Crystal, Symmetry, Case, Theory, Result
MgZr2, C2/m, "Sc substituting for Zr, 1 in 24", r2SCAN, lattice parameter along the a axis 5.604 Å; b-axis lattice constant 3.237 Å; c lattice constant 8.006 Å; average distance from the impurity site to the 12 nearest atoms 3.204 Å; change in average atomic volume 0.089 %
tetragonal Au14ZnIn, "P4/mmm, No. 123", "neutral hydrogen in an interstitial position (H_i), simulation box of 32 atoms", r2SCAN, average DOS within approximately ±0.4 eV of the Fermi level 0.288 states/eV per atom